Task: estimate the r²SCAN result for cubic Mg$_{3}$Y$_{3}$N (Fd$\bar{3}$m).
Answer: mean Bader charge (Y) 1.34 e and mean Bader charge (N) -2.05 e

Q: What does r²SCAN+rVV10 give for trigonal AlMgRbCl$_{6}$ (P$\bar{3}$1c)?
A: The mean Bader charge (Rb) is 0.89 e, the mean Bader charge (Mg) is 1.74 e, the mean Bader charge (Al) is 2.48 e and the mean Bader charge (Cl) is -0.85 e.

Q: What does r²SCAN+rVV10 give for monoclinic HfPb$_{3}$Tl$_{2}$Se$_{6}$ (C2/m)?
A: The mean Bader charge (Tl) is 0.53 e, the mean Bader charge (Pb) is 0.95 e, the mean Bader charge (Hf) is 2.07 e and the mean Bader charge (Se) is -1.00 e.

Task: estimate the r²SCAN result for monoclinic CuP$_{3}$O$_{8}$ (C2/m).
Answer: mean Bader charge (Cu) 0.76 e, mean Bader charge (P) 3.90 e and mean Bader charge (O) -1.56 e

Q: What does r²SCAN give for hexagonal AlTaMg$_{2}$B$_{8}$ (P6/mmm)?
A: The mean Bader charge (Mg) is 1.67 e, the mean Bader charge (Ta) is 1.56 e, the mean Bader charge (Al) is 2.37 e and the mean Bader charge (B) is -0.91 e.

Q: What does r²SCAN give for tetragonal InZn$_{4}$Ag$_{4}$ (I4/mmm)?
A: The mean Bader charge (Ag) is -0.20 e, the mean Bader charge (Zn) is 0.16 e and the mean Bader charge (In) is 0.18 e.

Task: estimate the r²SCAN result for UAl3 (Pm-3m).
Answer: mean Bader charge (U) 0.60 e and mean Bader charge (Al) -0.20 e

Task: estimate the r²SCAN result for monoclinic RuRbF$_{5}$ (C2/c).
Answer: mean Bader charge (Rb) 0.94 e, mean Bader charge (Ru) 2.21 e and mean Bader charge (F) -0.63 e

Task: estimate the r²SCAN result for monoclinic V$_{3}$Nb$_{2}$Si$_{4}$ (P2$_{1}$/c).
Answer: mean Bader charge (Nb) 0.99 e, mean Bader charge (V) 0.83 e and mean Bader charge (Si) -1.12 e

Task: estimate the r²SCAN+rVV10 result for monoclinic TaEuNa$_{5}$As$_{4}$ (Cc).
Answer: mean Bader charge (Na) 0.82 e, mean Bader charge (Eu) 1.34 e, mean Bader charge (Ta) 1.32 e and mean Bader charge (As) -1.69 e

Task: estimate the r²SCAN+U result for FeZrTaO6 (P42nm).
Answer: mean Bader charge (Fe) 1.99 e, mean Bader charge (Zr) 2.71 e, mean Bader charge (Ta) 3.05 e and mean Bader charge (O) -1.29 e

Q: What does r²SCAN give for monoclinic Pd$_{8}$Ge$_{2}$Se (C2/m)?
A: The mean Bader charge (Pd) is -0.11 e, the mean Bader charge (Ge) is 0.55 e and the mean Bader charge (Se) is -0.18 e.

Q: What does r²SCAN+rVV10 give for monoclinic C$_{7}$H$_{4}$N$_{4}$O$_{3}$Zn (P2$_{1}$/c)?
A: The mean Bader charge (Zn) is 1.33 e, the mean Bader charge (C) is 1.03 e, the mean Bader charge (O) is -1.26 e, the mean Bader charge (N) is -1.32 e and the mean Bader charge (H) is 0.13 e.

Task: estimate the r²SCAN+rVV10 result for triclinic C$_{16}$H$_{19}$CrS$_{2}$ (P$\bar{1}$).
Answer: mean Bader charge (Cr) 1.31 e, mean Bader charge (C) -0.08 e, mean Bader charge (H) 0.04 e and mean Bader charge (S) -0.41 e

Task: estimate the r²SCAN result for tetragonal Ga$_{4}$Au$_{5}$ (I4/m).
Answer: mean Bader charge (Au) -0.57 e and mean Bader charge (Ga) 0.71 e

Q: What does r²SCAN give for BaIn4F12 (Im-3m)?
A: The mean Bader charge (Ba) is 1.74 e, the mean Bader charge (In) is 1.96 e and the mean Bader charge (F) is -0.80 e.

Task: estimate the r²SCAN result for monoclinic Sn$_{4}$Al$_{2}$Ba$_{3}$ (C2/m).
Answer: mean Bader charge (Ba) 1.22 e, mean Bader charge (Al) 0.88 e and mean Bader charge (Sn) -1.35 e

Task: estimate the r²SCAN+U result for orthorhombic PuCsF$_{4}$ (Pnma).
Answer: mean Bader charge (Cs) 0.91 e, mean Bader charge (Pu) 2.35 e and mean Bader charge (F) -0.82 e

Q: What does r²SCAN+rVV10 give for triclinic C$_{21}$H$_{16}$FN (P$\bar{1}$)?
A: The mean Bader charge (C) is 0.05 e, the mean Bader charge (H) is 0.05 e, the mean Bader charge (N) is -1.33 e and the mean Bader charge (F) is -0.70 e.

Task: estimate the r²SCAN result for tetragonal Bi$_{3}$In$_{12}$Ag (P4/mmm).
Answer: mean Bader charge (Ag) -0.29 e, mean Bader charge (In) 0.10 e and mean Bader charge (Bi) -0.30 e

Task: estimate the r²SCAN+rVV10 result for triclinic GaSe$_{2}$ (P1).
Answer: mean Bader charge (Ga) 1.04 e and mean Bader charge (Se) -0.52 e

Task: estimate the r²SCAN+rVV10 result for monoclinic C$_{12}$H$_{10}$CdN$_{2}$O$_{8}$ (P2/c).
Answer: mean Bader charge (N) -0.68 e, mean Bader charge (H) 0.34 e, mean Bader charge (Cd) 1.38 e, mean Bader charge (C) 0.45 e and mean Bader charge (O) -1.10 e

Task: estimate the r²SCAN result for Ir2CuSi (Fm-3m).
Answer: mean Bader charge (Ir) -0.82 e, mean Bader charge (Cu) 0.37 e and mean Bader charge (Si) 1.27 e

Task: estimate the r²SCAN result for tetragonal RhMgCa$_{2}$Sr (P4/mmm).
Answer: mean Bader charge (Sr) 0.99 e, mean Bader charge (Ca) 1.12 e, mean Bader charge (Mg) 0.83 e and mean Bader charge (Rh) -3.82 e